With DFT-PBEsol, we obtain for a (110) film of RuNiAl2 (about 10 Å thick) a WF of 4.9 eV.
Calculations on a (100)-oriented surface of double perovskite strontium nickel tungstate in #87 (11.2 Å thick film) with r2SCAN+rVV10 (remark: not the ground state) yield a net spin moment of 0.2 μB/atom.
Calculations on a neutral Li interstitial in YScTa2O8 in P2 (24-atom cell, from the pure elements) with DFT-r2SCAN yield a defect formation energy of 0.8 eV.
Calculations on the neutral iron vacancy in epsilon-triiron nitride (simulation box of 24 atoms) with DFT-PBE yield an avg. 1NN radial relaxation around the defect (+ outward, − inward) of 0.009 Å and a maximum host-atom displacement of 0.104 Å.